DFT results

iridium (Ir) in Fm-3m, No. 225, decohesion at a (100) layer of interstitial hydrogen atoms, H on the relaxed fracture surface, cleaved across a 1.92 Å interplanar gap, 27.08 H atoms/nm² in the plane (2 per primitive planar cell), neutral supercell by r2SCAN => Bader charge on H -0.12 e, closest H-Ir contact 1.784 Å, H height above the topmost host atom 1.16 Å